At the transition-state theory on HSE06-D3(BJ)//r²SCAN+rVV10 level, the reaction Ru(chd)(CO)3 → Ru(chd)(CO)2* + CO (Ru(chd)(CO)3 = tricarbonyl(1,3-cyclohexadiene)ruthenium) on methylated a-SiO2 representing SiOCH, with surface densities of 2.8 nm⁻² for Si-CH3 and 1.4 nm⁻² for OH (surface cell area 1.45 nm², p = 10 Pa) (remark: not checked against measurements; one patch of a glass that a learned potential made; the slab may have a lower form; with estimated vibrations) shows an Arrhenius activation energy for desorption of the gaseous product at 250 °C of 0.34 eV and a log10 k_des (k_des in s⁻¹) for the gaseous product at 250 °C of 11.4.